Calculated properties

According to DFT (r2SCAN), CuPt [Pmma] has a density of states within about 0.2 eV of the Fermi level of 0.731 states/eV per atom.